According to DFT (LDA), lead hexafluorozirconate (Fm-3m, cubic) has a ν_VRH of 0.365.

According to DFT (PBEsol), GaZn2AuLa (I4mm, tetragonal) has a frequency of the lowest Γ-point optical mode (negative values denote imaginary frequencies) of 52.69 cm⁻¹.

At the DFT (PBEsol) level, Nb5ZrC6 (P4/mmm, tetragonal) shows an electrical resistivity at 300 K of 22.4 μΩ-cm.

According to DFT (PBEsol), A15 RhNb3 (-0.5% uniaxial strain along [110]) has a mean density of states in a window of roughly ±0.2 eV centred on EF of 0.789 states/eV per atom, a strain energy Es of 0.273 meV/atom and a σ (uniaxial, tension positive) of -1.062 GPa.

At the rVV10 level, monoclinic silicon arsenide (at 6 GPa) (remark: without LO-TO splitting) shows a highest Γ-point phonon frequency of 517 cm⁻¹.

According to DFT (PBEsol), BiAu2Cs4Sb (Amm2, orthorhombic) has a frequency of the lowest Γ-point optical mode (negative values denote imaginary frequencies) of 23.36 cm⁻¹.

According to DFT (PBEsol), Zr3VC2N2 (R-3m) (remark: not the ground state; doubtful) has a C33 of 470.8 GPa, a C44 of 195.2 GPa, a ν_VRH of 0.224, a longitudinal wave velocity of the polycrystalline aggregate of 8.498 km s⁻¹, a shear sound speed (polycrystalline) of 5.069 km s⁻¹ and a Debye temperature from elastic constants of 742.2 K.

According to DFT (PBEsol), Ni2Ta5 (I4/mmm, tetragonal) has a frequency of the lowest Γ-point optical mode (negative values denote imaginary frequencies) of 62.83 cm⁻¹.